F-43m InAs host with carbon incorporated at 1.56% of the arsenic lattice positions (2.8×10²⁰ cm⁻³), neutral impurity centers of point symmetry -43m, periodically repeated, lattice vectors from the r2SCAN+rVV10 pristine crystal by r2SCAN (remark: not checked against measurements) -> average distance from C to its nearest neighbors 2.233 angstrom, C offset from the regular lattice position 0.00 angstrom, ⟨dNN⟩ of the replaced atom in the pure host 2.634 angstrom
F-43m InAs host with carbon incorporated at 3.7% of the indium lattice positions (6.6×10²⁰ cm⁻³), neutral impurity centers of point symmetry -43m, periodically repeated, lattice vectors from the r2SCAN+rVV10 pristine crystal by r2SCAN (remark: not checked against measurements) -> average distance from C to its nearest neighbors 2.163 angstrom, C offset from the regular lattice position 0.00 angstrom, ⟨dNN⟩ of the replaced atom in the pure host 2.634 angstrom
InP (F-43m) with C on 3.7% of the P sites (7.3×10²⁰ cm⁻³), periodic array of neutral dopants, at the undoped r2SCAN+rVV10 lattice, site symmetry -43m by r2SCAN (remark: not checked against measurements) -> average distance from C to its nearest neighbors 2.235 angstrom, C offset from the regular lattice position 0.00 angstrom, ⟨dNN⟩ of the replaced atom in the pure host 2.549 angstrom
F-43m InP host with carbon incorporated at 3.12% of the phosphorus lattice positions (6.1×10²⁰ cm⁻³), neutral impurity centers of point symmetry -43m, periodically repeated, lattice vectors from the r2SCAN+rVV10 pristine crystal by r2SCAN (remark: not checked against measurements) -> average distance from C to its nearest neighbors 2.224 angstrom, C offset from the regular lattice position 0.00 angstrom, ⟨dNN⟩ of the replaced atom in the pure host 2.549 angstrom